Simulation summary

| crystal | space group | case | theory | ΔE_f [eV per atom] |
|---|---|---|---|---|
| orthorhombic FeCo₂Ni₂ | Cmmm, #65 | - | DFT (r2SCAN) | -0.07 |
| YScO3 | R-3 | - | DFT (r2SCAN) | -3.81 |
| rhombohedral Hf₇N₈ | R3̄m, #166 | spin-unpolarized | r2SCAN+rVV10 | -1.90 |
| orthorhombic Ac₂Au | Pnma, #62 | - | DFT (r2SCAN) | -0.58 |
| monoclinic Ho₂MgGeO₆ | P2₁/c, #14 | - | hybrid DFT (HSE06) | -3.00 |
| tetragonal CaMo₆O₁₂ | I4/m, #87 | - | hybrid DFT (HSE06) | -2.03 |
| Ti9Pt2C8 | R-3m | - | DFT (r2SCAN) | -0.94 |
| orthorhombic Fe₂CoSn | Cmcm, #63 | - | DFT (r2SCAN) | 0.07 |
| tetragonal Li₂HgZn₂SnS₆ | P4̄, #81 | - | DFT (r2SCAN) | -0.88 |
| triclinic BiCu₁₆Zn₇GaGe₇S₃₂ | P1, #1 | - | r2SCANh | -0.58 |
| rhombohedral TlZnScSe₃ | R3m, #160 | - | DFT (r2SCAN) | -1.23 |
| orthorhombic ErNiGe₃ | Cmmm, #65 | - | DFT (r2SCAN) | -0.59 |
| Co3Ni | Pmma | - | DFT (r2SCAN) | 0.00 |
| trigonal HgSb₂O₆ | P3̄1m, #162 | - | HSEsol | -1.22 |
| cubic AgTeS | P2₁3, #198 | - | r2SCAN+rVV10 | -0.04 |
| orthorhombic Ca₂Mg₃Au₉ | C222, #21 | - | DFT (r2SCAN) | -0.63 |